compound, space group, system, theory, calculated E_g^dir [eV]
Pb2MgSe2Te, P-3m1, "ε = +2.4% along [0001], all other strain components zero", DFT (PBEsol), 0.819